Calculations on H2AsPZrO6 (space group P3m1) with HSE06+D3 (remark: doubtful: the cell and its end members may not have kept one structure) yield an alloy formation enthalpy from the P-3m1 parent compounds H2P2ZrO6 and H2As2ZrO6 of 2.632 meV atom⁻¹.